{"formula": "a-InGaZnO4 (cooling rate 270 K/ps)", "case": "O atom (bonded to 2 In and 1 Ga; to 3 In and 1 Ga without the defect; 3.61 Å from the defect) at interstitial H (charge -1; as a hydroxyl; nearest metals Ga at 2.5 Å, In at 2.7 Å, Zn at 3.0 Å, In at 3.4 Å and In at 3.5 Å)", "xc": "HSE06 on r2SCAN geometries", "remark": "such values missed their lab check; a learned potential made the glass; it may ionize in a larger cell; metals trap two of the electrons, and in HSE06 such forms are almost never as stable as charge +1; the sign means little, as η is near 1", "quadrupole coupling C_Q of ¹⁷O [MHz]": 4.97}